Simulation summary

compound	symmetry	system	method	remark	result
Mg4Ag5Zn	-	(110)-oriented film, about 9 Å thick, with indium in place of the outermost magnesium	HSE06	-	work function Φ 4.43 eV
TaNbC	P3m1	-	PET-OMAD-S (machine-learned potential)	-	bulk modulus B 210 GPa
iridium	#194	(0001) face, film thickness 11.1 Å	r²SCAN	-	surface energy 2.57 J/m2
SrRuP	#129	(100) face, film thickness 8.0 Å	HSE06	-	DOS near EF (about ±0.2 eV) 0.541 states/eV per atom
CaCu9Cd2	-	(100) film, about 8 Å thick, with Zn for the outermost Cd	LDA	doubtful	DOS near EF (about ±0.2 eV) 0.311 states/eV per atom
TaW3Se6Te2	#187	Nb_W (next to 3 Se and 3 Te), substitution level 1/9	r2SCAN+rVV10	-	a-axis lattice constant 3.409 Å; c lattice constant 26.64 Å; ⟨d⟩ from the doped site to its 6 NNs 2.665 Å; relative change in volume per atom 0.465 %
NbSn3S8	#10	-	PET-MAD-S 1.6 (machine-learned potential)	doubtful: it includes the strain energy of another functional's geometry	ΔEf -0.65 eV per atom
SrIrCuZn	#160	(11-20) face, film thickness 6.4 Å	r2SCAN+SOC	-	DOS near EF (about ±0.2 eV) 0.495 states/eV per atom
InGaAl3N5	#8	neutral V_Al (site 2 of 3), supercell size: 30 atoms	PBEsol	-	cell spin magnetic moment 3 Bohr magnetons; largest on-site spin moment 0.502 Bohr magnetons
MoRu2Ni	#44	-	vdW-DF2	doubtful: it includes the strain energy of another functional's geometry	ΔEf 0.15 eV per atom
hafnium diantimonide	#140	(101) face, film thickness 11.3 Å	LDA	-	work function Φ 4.60 eV
Hf2CrN3	Immm	(001) surface, 4.6 Å film	HSE06	-	largest on-site spin moment 2.633 Bohr magnetons
Hf2ZrTiSe8	#156	neutral F_i, pure-element reservoirs, 36-atom supercell	mBEEF	doubtful: it includes the strain energy of another functional's geometry	ΔEf -1.48 eV
TlHgAsS3	#64	Au_Hg, substitution level 1/4	HSE06	doubtful	cell spin magnetic moment 0.500 Bohr magnetons; largest on-site spin moment 0.155 Bohr magnetons
Sc2Pd2Ag	#127	(100) face, film thickness 14.7 Å	HSE06	-	theoretical energy band gap 0.00 eV
SrIrNiZn	#160	neutral Ni_i, pure-element reservoirs, 32-atom supercell	HSE06	doubtful: it includes the strain energy of another functional's geometry	ΔEf 1.26 eV